Computed values

* disilicon dinitride oxide (Cmc2₁, #36), -0.8% (001) biaxial strain: LDA computed band gap 5.75 eV
* bismuth antimonate (I4₁/a, #88), at p = 2.5 GPa: GGA-PBE volume strain ε_V -2.127 %
* Li2O (Pn-3m): PET-OMat-S (machine-learned potential) (remark: doubtful: the cell is unstable against strain in DFT) elastic stiffness c11 54.30 GPa, elastic stiffness c12 56.27 GPa, elastic stiffness c44 28.24 GPa
* CuCo₂Ge₂ (Pmma, #51): MACE-MPA-0 (machine-learned potential) atomic volume 12.9 Å3/atom
* MoSe2, sheet: HSE CBM depth below vacuum 3.77 eV
* 6H-silicon carbide (P6₃mc, #186), starting from P63mc structure 2: GGA-PBEsol computed min. direct gap 3.027 eV [expt.: SiC (3C, F-43m): smallest direct gap = 6.0 eV (298 K)]
* RbAgVO₃ (Cmcm, #63): PBE+U ΔE_f -1.81 eV/atom
* rutile (titanium dioxide): vdW-DF computed min. direct gap 1.754 eV [expt.: smallest direct gap = 3.2 eV (rutile)]
* Li₃FeP₂O₈ (P2₁/m, #11): PBE+U maximum site-projected spin moment 4.330 μB
* YSc₃In₂N₆ (Cm, #8), -1.5% axial strain in the [100] direction: GGA-PBE elastic strain energy 1.986 meV atom⁻¹, uniaxial stress (tension positive) -3.299 GPa
* silicon phosphide, sheet, strained +2% along both in-plane axes: LDA valence band maximum below the vacuum level 5.87 eV
* Al2CS (R3m), -3.6% biaxial strain in the (0001) plane: PBE+D3 m_e* 0.32 m_e